MgZnSiO$_4$ (I2$_1$2$_1$2$_1$), uniaxial strain ∥ [010]: +1.5% by DFT-PBEsol → calculated energy band gap 3.39 eV
HfSnO$_4$ (Cmmm), (001)-plane biaxial strain: +1.6% by PBE0@PBE → calculated energy band gap 4.77 eV
GeS, 2D form, both in-plane lattice constants changed by -0.75% by MACE-MPA-0 (machine-learned potential) → strain energy 0.695 meV atom⁻¹, average in-plane stress σ$_{2D}$ (+ tensile, − compressive) -0.391 N/m
Al$_2$NP (P$\bar{6}$m2) by MACE-MPA-0 (machine-learned potential) (remark: doubtful: it includes the strain energy of another functional's geometry) → formation energy from the elements -0.09 eV per atom